4H-SiC, Ga replacing Si adjacent to P replacing Si, 4H, 0 charge state, two Si sites coordinated by 4 C (1.89–1.90 Å) and by 4 C (1.88–1.89 Å) respectively by DFT (r2SCAN) (remark: such values missed their lab check) -> initial-state Si 2p binding-energy shift from the perfect crystal (one atom 4.1 Å from the defect's centre, the lower in value of 2 sorts there) -0.22 eV, initial-state Si 2p binding-energy shift from the perfect crystal (mean over 2 atoms 4.1 Å from the defect's centre, the higher in value of 2 sorts there) 0.19 eV, initial-state Si 2p binding-energy shift from the perfect crystal (one atom 4.5 Å from the defect's centre) -0.22 eV